First-principles data

Q: What does DFT (r2SCAN) give for a Ga atom (bonded to 4 O; 3.10 Å from the defect) at an O vacancy (charge +2; the missing O was bonded to 1 Ga and 3 Zn; nearest metals Zn at 2.1 Å, Zn at 2.1 Å, Ga at 2.1 Å, Zn at 2.3 Å and Ga at 3.1 Å) in amorphous InGaZnO4 (remark: such values missed their lab check; a learned potential made the glass)?
A: The ⁷¹Ga C_Q is 13.8 MHz and the quadrupolar asymmetry parameter η$_Q$ is 0.77.